First-principles data

According to PBE+U, Cu2 F6 Ni1 (#136) has a magnetic moment of 0.00 μB/atom.

At the PET-OMAD-S (machine-learned potential) level, C2 Si1 W1 (#8) shows a bulk modulus of 226 GPa.